Formula & System & Theory & Remark & Attacked-B Bader charge [e] & Bader charge on the leaving O atom [e] \\
\hline
BPSG with an atomic ratio B:P:Si = 3:2:14 (modeled as Si28B6P4O75) & reaction B-O + H2 → B-H + H-O of one molecule with one B-O bond, at one 1.37 Å bond picked for a low transition state, with the attacked B bonded to 3 O, and the leaving O to 1 B and 1 Si at an angle of 129° to the bond, before the molecule comes & r²SCAN+rVV10 & the glass is a bond-switching model & 2.43 & -1.61 \\